[transition-state theory on rev-vdW-DF2//r²SCAN+rVV10] OH- and H-passivated Si(100)-(2×1) with one of each on every dimer and the OH groups lined up on a single side of the row, MoCl5 adsorbed, lateral cell area 1.18 nm², under 10 Pa of gas (remark: not checked against measurements; a lower, reacted state exists; includes a surface proton's move): log10(θ) at adsorption-desorption equilibrium for the intact molecule, 250 °C, reactions ignored = -0.5
[transition-state theory on r²SCAN+rVV10] pristine (100) surface of TiN, Mo(CO)6 adsorbed on a full inhibitor layer of hexanethiol (bound by HexSH → C6H13S* + ½ H2; 5.6 per nm²), less one molecule per cell,, lateral cell area 1.78 nm², under 10 Pa of gas (remark: not checked against measurements; with estimated vibrations): log10(θ) at adsorption-desorption equilibrium for the intact molecule, 250 °C, reactions ignored = -8.1